{"formula": "Fe3Co2NiSi2", "sg": "R3m", "xc": "DFT (r2SCAN)", "volume [Å³ per atom]": 11}
{"formula": "Ni2ScB2C", "sg": "No. 123", "xc": "DFT (r2SCAN)", "volume [Å³ per atom]": 10}
{"formula": "BeCuO2", "sg": "No. 131", "xc": "r²SCANh", "volume [Å³ per atom]": 9}
{"formula": "HgC6", "sg": "No. 191", "xc": "r²SCAN+rVV10", "volume [Å³ per atom]": 15}